DFT (PBEsol) predicts that AgRh₂Y₃ (P4/mmm) (+0.75% isotropic strain within the (001) plane) has a strain normal to the (001) plane of -0.974 %.
r2SCAN meta-GGA predicts that ZrNi2Si2 (I4/mmm) (+2.4% biaxial strain in the (001) plane) has a strain normal to the (001) plane of -2.455 %.
r2SCAN meta-GGA predicts that ZnHgTe₂ (P4̄m2) (+3% isotropic strain within the (001) plane) has a strain normal to the (001) plane of -3.792 %.
DFT (PBEsol) gives SrAuCuGe2 (I-4m2) (+0.75% biaxial strain in the (001) plane) a strain normal to the (001) plane of -0.637 %.
r2SCAN meta-GGA gives Hg₂LiBSe₄ (I4̄) (+3% isotropic strain within the (001) plane) a strain normal to the (001) plane of -3.795 %.
r2SCAN meta-GGA gives WGe2 (I4/mmm) (-1% biaxial strain in the (001) plane) a strain normal to the (001) plane of 0.487 %.
r²SCAN+D3(BJ) predicts that Cu2VS4 (P-42m) (+0.8% biaxial strain in the (001) plane) has a strain normal to the (001) plane of -0.755 %.
r2SCAN meta-GGA predicts that Al₄PAs₃ (P4̄m2) (+2% isotropic strain within the (001) plane) has a strain normal to the (001) plane of -1.963 %.
r2SCAN meta-GGA gives B₂NP (P4̄m2) (+2% isotropic strain within the (001) plane) a strain normal to the (001) plane of -0.857 %.
r2SCAN meta-GGA predicts that Ir₂Zr₂Ca (I4/mmm) (+3% isotropic strain within the (001) plane) has a strain normal to the (001) plane of -3.209 %.
r2SCAN meta-GGA predicts that Zn₂CdS₃ (I4̄m2) (+0.75% isotropic strain within the (001) plane) has a strain normal to the (001) plane of -0.948 %.
r2SCAN meta-GGA predicts that tetragonal zinc diphosphide (+1% isotropic strain within the (001) plane) has a strain normal to the (001) plane of -0.723 %.
HSE06 hybrid DFT predicts that KCoO2 (P4/nmm) (-2% biaxial strain in the (001) plane) (remark: not the ground state) has a strain normal to the (001) plane of 1.956 %.
r2SCAN meta-GGA gives Bi₂O₂Te (bismuth oxytelluride) (I4/mmm) (+1.6% isotropic strain within the (001) plane) a strain normal to the (001) plane of -1.327 %.
r2SCAN meta-GGA gives Al₃CuP₂Se₂ (P4̄m2) (+2% isotropic strain within the (001) plane) a strain normal to the (001) plane of -2.245 %.
r2SCAN meta-GGA gives HfZnN₂ (I4̄2d) (+2.4% isotropic strain within the (001) plane) a strain normal to the (001) plane of -3.011 %.
HSE06 hybrid DFT gives SnBe₂GeAs₄ (I4̄) (-1% isotropic strain within the (001) plane) a strain normal to the (001) plane of 0.729 %.
r2SCAN meta-GGA predicts that WCs₂O₂S₂ (C2/c) (-0.75% isotropic strain within the (001) plane) has a strain normal to the (001) plane of 0.461 %.
r2SCAN meta-GGA predicts that SnCu₄ (I4/m) (+1.6% isotropic strain within the (001) plane) has a strain normal to the (001) plane of -2.581 %.
r2SCAN meta-GGA gives Sn₂ZrHf₃ (P4̄m2) (-1% isotropic strain within the (001) plane) a strain normal to the (001) plane of 0.788 %.
r2SCAN meta-GGA predicts that infinite-layer CuSrO₂ (P4/mmm) (+0.8% isotropic strain within the (001) plane) has a strain normal to the (001) plane of -0.418 %.
r2SCAN meta-GGA gives LaRhAs (I41md) (-2.25% biaxial strain in the (001) plane) a strain normal to the (001) plane of 2.740 %.
r2SCAN meta-GGA gives Al₂In₃P₅ (I4̄m2) (-2% isotropic strain within the (001) plane) a strain normal to the (001) plane of 2.084 %.
r2SCAN meta-GGA gives NiPtCo₂Cu₂ (P4/mmm) (+0.5% isotropic strain within the (001) plane) a strain normal to the (001) plane of -0.694 %.